AgMg2Ca8 (C2/m)
functional: DFT-r2SCAN
states at the Fermi level: 1.12 per eV per atom